DFT results

With rev-vdW-DF2, we obtain for HfZrTiS4Se2 in Cm a volume per atom of 22.1 Å³/atom.

With r2SCAN+SOC, we obtain for the (1 0 0) facet of lanthanum titanium aluminum germanide LaTiAlGe2 in #119 (4.1-Å-thick slab) a conduction band minimum below the vacuum level of 4.18 eV.

With hybrid DFT (HSE06), we obtain for the (0 1 0) facet of strontium tungsten oxide SrW2O6 in #12 (8.8-Å-thick slab) a conduction band minimum below the vacuum level of 3.74 eV.

Calculations on a neutral Li interstitial in K3CuC4N4 in #161 (24-atom supercell) with hybrid DFT (HSE06) yield a maximum displacement of a host atom from its unrelaxed position of 1.171 Å.

With DFT-PBEsol, we obtain for the (1 1 0) facet of RuCo2GeSi2 in #99 (4.1-Å-thick slab) a density of states N(E) averaged over approximately EF ± 0.2 eV of 0.646 states/eV per atom and a largest single-site spin moment (m_max) of 0.000 μB.

With r2SCAN+D3(BJ), we obtain for the (0 1 0) facet of InAl2NAs2 in #8 (5.6-Å-thick slab) a conduction band minimum below the vacuum level of 4.29 eV.

Calculations on the (11-20) facet of Ni2In2Bi intermetallic in #156 (8.8-Å-thick slab) with DFT-PBEsol yield a density of states N(E) averaged over approximately EF ± 0.2 eV of 0.510 states/eV per atom.

Calculations on the copper antimonide Cu2Sb3 in #167 with hybrid DFT (HSE06) yield a density of states N(E) averaged over approximately EF ± 0.2 eV of 0.305 states/eV per atom.

With DFT (r2SCAN), we obtain for Ti replacing Al (site 2 of 2) in D022 VAl3 (1-in-27 replacement) a ΔE_sub of 0.73 eV.

With DFT (r2SCAN), we obtain for Ir3Se2Te4 in C2/m a ΔEf of -0.37 eV atom⁻¹.

With HSEsol, we obtain for the (11-20) facet of Mg4SeTe3 in #160 (8.9-Å-thick slab) a calculated direct band gap of 3.276 eV.

With DFT-PBEsol, we obtain for a neutral N monovacancy (site 8 of 8) in yttrium scandium indium nitride Y3Sc2In3N8 in #8 (32-atom simulation cell, with respect to the elemental phases) a defect formation enthalpy ΔHf of 2.29 eV.

Calculations on the (10-10) surface of AgCrTe2 in R-3m (4.5 Å film) with WC yield a net magnetic moment μ of 0.77 μB/atom.

With DFT (r2SCAN), we obtain for In replacing Zn in magnesium scandium zinc oxide MgSc4ZnO8 in #160 (1-in-4 replacement) a ΔE_sub of 1.67 eV.

Calculations on the barium indium bismuth phosphide Ba2In2Bi2P in #12 with HISS yield a density of states N(E) averaged over approximately EF ± 0.2 eV of 0.222 states/eV per atom.

Calculations on the (11-20) facet of InGa3N2As2 in #160 (9.1-Å-thick slab) with DFT (r2SCAN) yield a conduction band minimum below the vacuum level of 4.51 eV.